hydroxylated monoclinic HfO2(-111), with 2.3 terminal OH and 2.3 bridging OH per nm², RuO4 adsorbed, 1.31 nm² cell | optB88-vdW//r2SCAN+rVV10 (remark: not checked against measurements) | E_ads of the molecule (negative = bound) -1.23 eV
amorphous Si3N4 with 4.3 NH2 and 4.3 NH per nm², carrying the product of N-H* + Ru(EtCp)(NC4H4) → N-Ru(EtCp)* + pyrrole, H2 adsorbed, 1.16 nm² cell | rev-vdW-DF2//r2SCAN+rVV10 (remark: not checked against measurements; one patch of a glass that a learned potential made; the precursor's own reaction is doubtful; the slab has a lower form) | E_ads of the molecule (negative = bound) -0.10 eV